{"compound": "PtAgAu4", "space_group": "Cmmm", "method": "r2SCAN", "shortest Pt–Au bond length [angstrom]": 2.83, "shortest Ag–Au bond length [angstrom]": 2.85}
{"compound": "RuNi2Hf3", "space_group": "P4/mmm, #123", "method": "r2SCAN", "plasma frequency [eV]": 4.60, "√⟨v_F²⟩ [×10⁵ m/s]": 4.57, "product of electrical resistivity ρ and carrier mean free path λ [×10⁻¹⁶ Ω m²]": 11.1, "lowest plasma frequency ωp [eV]": 4.00, "maximum plasma frequency [eV]": 4.87, "ρλ product along the best axis [×10⁻¹⁶ Ω m²]": 9.95}
{"compound": "Zn7CuY2", "space_group": "P-4m2, #115", "method": "r2SCAN", "wavelength of the reflectance dip [nm]": 430, "reflectance R(λ_dip) [%]": 37}
{"compound": "Mn2Pr4As5", "space_group": "P-3m1, #164", "method": "r2SCAN", "maximum ρλ over the transport axes [×10⁻¹⁶ Ω m²]": 111}